Calculations on Sr2AlBiO6 (Fm-3m) (at 6 gigapascals) with PBEsol yield a CBM effective mass of 0.20 m_0. Calculations on NbMoN2 (Imm2) (+3% biaxial strain in the (001) plane) with r2SCAN yield a cell volume per atom of 11 A^3/atom.